{"formula": "Sn2Ta2O7", "sg": "C2/m", "case": "+3% biaxial strain in the (001) plane, other dimensions held", "xc": "DFT (PBEsol)", "hole conductivity effective mass (directional harmonic mean) [m0]": 0.983, "E_strained − E_unstrained [meV/atom]": 17.09, "direction-averaged in-plane stress σip (positive for tension) [GPa]": 6.464}
{"formula": "AuCl₃", "sg": "P2₁/c", "case": "+3% biaxial strain parallel to (001), zero out-of-plane strain", "xc": "rev-vdW-DF2", "remark": "doubtful", "hole conductivity effective mass (directional harmonic mean) [m0]": 2.515}
{"formula": "y-Y₂Si₂O₇", "case": "+1% biaxial strain parallel to (010), zero out-of-plane strain", "xc": "r2SCAN meta-GGA", "remark": "doubtful", "hole conductivity effective mass (directional harmonic mean) [m0]": 4.863}
{"formula": "2H-SrNiO₃", "case": "pressurized to 9 GPa", "xc": "vdW-DF", "hole conductivity effective mass (directional harmonic mean) [m0]": 3.457}